Computed values

HfO2, struck Hf lattice atom, monoclinic P2_1/c baddeleyite structure with a < b < c and β = 99°, CN = 7 (O), 192-atom cell, 0 K, knock-on about 3° from the direction straight at one bonded neighbour, 3° off aiming at a bonded neighbour, 112° to [001], line of flight 0.2 Å from the O atom 2.0 Å in front, one MD trajectory after a 51.4 eV recoil by r²SCAN molecular dynamics -> number of Hf lattice sites left unoccupied 2, number of O lattice sites left unoccupied 0.00, number of surviving interstitials, off-site atoms and antisites 6, number of same-species replacements 1, final PKA displacement 2.4 Å